Task: estimate the revPBE result for the rhombohedral CuAl (10-10) surface (space group R-3m) (6.4 Å slab).
Answer: work function 4.04 eV

Q: What does PBEsol give for ilmenite-type NbLiO3 (space group R-3)?
A: The formation energy is -2.69 eV/atom.
When NbLiO3 (hexagonal, R3c) is measured, the formation enthalpy is -1365.2 kJ/mol (298 K).

Q: What does HSE06 give for the neutral V_Al defect in cubic ordered Al0.75Ga0.25P (space group P-43m) (periodic cell with 32 atoms)?
A: The calculated gap between filled and empty levels is 0.581 eV.

Q: What does HSE06@PBE give for the (110) facet of orthorhombic tridymite (SiO2) (space group C2221) (4.4 Å slab)?
A: The electron affinity is 2.50 eV.
Experiment gives SiO2 (amorphous) an electron affinity of 0.9 eV (298 K).

Task: estimate the PBEsol result for a (111) thin film of Mg2Si (about 15 Å thick, with beryllium in place of the outermost magnesium).
Answer: ionization energy 4.80 eV

Q: What does SevenNet-l3i5 (machine-learned potential) give for orthorhombic SnHgNbTa5 (space group Pmm2)?
A: The shear modulus (Hill average) is 36.96 GPa, the Young's modulus (Hill average) is 103.8 GPa, the highest zone-centre vibration of the computed cell is 190.2 cm⁻¹, the energy of mixing from Nb6HgSn and Ta6HgSn in the Pm-3 structure is -3.077 meV/atom, the Poisson's ratio (Hill average) is 0.405 and the longitudinal speed of sound in a polycrystal is 3.997 km/s.

Q: What does PBEsol give for monoclinic Ta4Rb3KO12 (space group Cm) (remark: doubtful)?
A: The hole mass (harmonic mean over directions) is 5.438 m_e.

Q: What does r²SCAN+D3(BJ) give for a neutral S vacancy (site 1 of 2) in Pt3S2Se4 (space group P3m1) (36-atom cell, from the pure elements)?
A: The formation energy is 2.08 eV.

Q: What does LDA give for monoclinic Al4PtIr2 (space group C2/m) (remark: doubtful: it includes the strain energy of another functional's geometry)?
A: The energy of mixing from Ir3Al4 and Pt3Al4 in the C2/m structure is -3.801 meV/atom.

Q: What does LDA give for the neutral V_N defect (site 2 of 3) in orthorhombic Sc4YN5 (space group Immm) (relative to the pure elements, supercell of 30 atoms) (remark: doubtful: it includes the strain energy of another functional's geometry)?
A: The formation energy is 3.76 eV.

Task: estimate the PBEsol+U result for the P_O defect (5-fold site) in rhombohedral Ti2SrBaO6 (space group R3m) (1 of 18 replaced).
Answer: calculated gap between filled and empty levels 0.000 eV

Task: estimate the PBE result for the Si_Al defect in orthorhombic ordered Ga0.75Al0.25As (space group Amm2) (1 of 4 replaced) (remark: doubtful).
Answer: lattice constant a 4.082 Å, lattice constant b 8.133 Å and lattice constant c 11.49 Å

Task: estimate the SevenNet-l3i5 (machine-learned potential) result for tetragonal Zn4Na4AsPSb2 (space group I4mm).
Answer: volume 22.4 Å³/atom

Q: What does PBE+D3(BJ) give for a sheet of HfPtS4 (space group P2/m) (2 layers) (remark: doubtful: the cells may differ in a second way, such as a distortion that only some of them made, so their differences needn't come from the stated change)?
A: The cleavage energy is 0.34 J/m2.

Q: What does rVV10 give for the Br_Te defect (site 4 of 4) in trigonal Mo4SSe3Te4 (space group P3m1) (1 of 12 replaced)?
A: The substitution energy is 0.23 eV.

Q: What does PBEsol give for geikielite (TiMgO3)?
A: The formation energy is -3.04 eV/atom.
Experiment gives it a formation enthalpy of -1572.8 kJ/mol, or -3.2602 eV/atom (geikelite, 298.15 K).